compound & symmetry & theory & orientationally averaged effective hole mass (harmonic average) [m₀] \\
\hline
CsI₂F & P4/mmm & HSE06 hybrid DFT & 1.370 \\